DFT (PBEsol) run on tetragonal KAgF₄ (I4/mcm, tetragonal), v_K⁰, vs. pure elements, 24 atoms/cell finished: defect formation energy = 6.82 eV
r2SCAN+D3(BJ)-ATM run on trigonal HfP₂O₆F₂ (P-3m1, trigonal) finished: volume = 13.7 Å³ per atom